formula	space group	system	method	remark	log10 of the vacancy-to-host-atom ratio at which half of the oxygen is trapped at 100 °C	log10 of the vacancy-to-host-atom ratio at which half of the oxygen is trapped at 400 °C	log10 of the vacancy-to-host-atom ratio at which half of the oxygen is trapped at 800 °C
titanium carbide	Fm$\bar{3}$m, no. 225	O bound to the Ti vacancy	r2SCAN+rVV10 on rescaled r2SCAN geometries	not checked against measurements; the lone vacancy reconstructs, with host C displaced off the lattice sites	-55.0	-30.3	-18.9